Substitutional Zn on the Ge site at a perfect screw dislocation in germanium in Fd-3m (Burgers vector 1/2⟨110⟩, line along ⟨110⟩, core structure: glide set, reconstructed with a double period, one defect per 16.1 Å of line) was studied in r²SCAN (remark: not checked against measurements), where its ε(0/-1) − E_VBM,bulk at the core equals 0.10 eV.
Within harmonic transition-state theory on RPBE//rev-vdW-DF2, the step Mo(N(CH3)2)4(NH3)* -> Mo(N(CH3)2)4* + NH3* on the Mo/N-terminated β-Mo2N(001) slab (remark: the barrier may be far too high, as the path may not begin at the reactant's lowest pose; no saddle, as the path falls straight to the products; further bonds break past the saddle) is found to have a log10 of the forward rate constant in s⁻¹ at 200 °C of 8.6, a log10 of the forward rate constant in s⁻¹ at 300 °C of 9.4 and a log10 of the forward rate constant in s⁻¹ at 400 °C of 10.0.
Within r2SCAN+rVV10, a single Pt adatom on monolayer h-BN under 3% of biaxial tension (remark: this method missed its lab check on metal adatoms) is found to have an E_ad, free-atom reference (negative for exothermic adsorption) of -1.925 eV.
Within r²SCAN, an O atom (bonded to 3 In; to 4 In without the defect; 2.51 Å from the defect) at an O vacancy holding two H (charge +2; as one H on metal and a hydroxyl; the missing O was bonded to 2 In and 1 Ga; nearest metals Ga at 1.8 Å, In at 2.0 Å, In at 2.3 Å, In at 3.2 Å and In at 3.5 Å) in a-InGaZnO (In:Ga:Zn = 10:1:1) (remark: such values missed their lab check; a learned potential made the glass) is found to have a ¹⁷O quadrupolar coupling constant C_Q of 5.40 MHz and an asymmetry parameter of the nuclear quadrupole interaction of 0.16.
Within DD-PBE0 on HSE06 geometries, a vacancy of Si next to interstitial Li in diamond cubic Si in Fd-3m (charge +1, spin 1, about C3v symmetry, nucleus: Si with 4 Si at 2.35 to 2.36 Å, 5.78 Å from the atom with the most spin, mean of 6 alike) (remark: the isotropic part lacks core polarization) is found to have a ²⁹Si isotropic hf coupling (A_xx + A_yy + A_zz)/3 of -3.06 MHz and an axial component b of the ²⁹Si hyperfine tensor (A∥ = a + 2b) of -1.10 MHz.
crystalline AlAs (F-43m) containing 6.25 O_As impurities per hundred As sites (1.4×10²¹ cm⁻³) (neutral dopants in a periodic supercell, lattice constants fixed at the undoped r2SCAN values, 3m site symmetry, without SOC) was studied in LAK on r2SCAN geometries (remark: not checked against measurements), where its O character at the bottom of the conduction band equals 0.6 % and its CB edge exchange splitting (minority spin minus majority spin) equals 0.074 eV.
SiH2Cl2* → SiHCl2* + H* over Si-terminated CoSi2(111) in the presence of 3.4 acetylacetonate (acac) per nm² (1.49 nm² cell, acac: acetylacetonate) was studied in r2SCAN+rVV10//rev-vdW-DF2 (remark: the same calculation in rev-vdW-DF2 missed its lab check on clean surfaces' barriers; the layer has a lower arrangement that the search missed; the surface itself rearranges; counts from the reactant's rearranged layer; the top may be too high, as its layer is in a higher form than the reactant's; the clean surface's cell may differ in width; the clean surface's value is doubtful), where its transition-state destabilisation relative to the clean surface, both energies referenced to the gas (positive = less stable) equals 1.94 eV.
The reaction GeH4(g) → GeH3* + H* (dissociative adsorption; GeH3 goes to the In rest atom and H to the In adatom) at an adatom and the nearest rest atom (bare In and bare In) on clean In-adatom InN(0001)-(2×2) surface (A = 1.30 nm² per surface cell) was studied in HSE06-D3(BJ)//r2SCAN+rVV10 (remark: r2SCAN+rVV10 missed its lab check on barriers; its electronic state is in doubt; the path was followed in a higher electronic state; the surface has already gained unpaired spins), where its activation barrier relative to the adsorbed state equals 0.65 eV and its effective energy barrier (largest climb from any state to any later state on the path) equals 0.65 eV.